First-principles data

r²SCAN on HSE06 geometries predicts that lithium replacing zirconium in baddeleyite (ZrO₂) (charge -2, spin 1/2, about C1 symmetry, nucleus: Zr with 7 O at 2.05 to 2.27 Å, 4.77 Å from the atom with the most spin) (remark: this charge is never the stable one; the isotropic part lacks core polarization; in a test radical the isotropic part was over 25% off the all-electron value) has an axial hyperfine parameter b of ⁹¹Zr (defined by A∥ = a + 2b) of -0.84 MHz.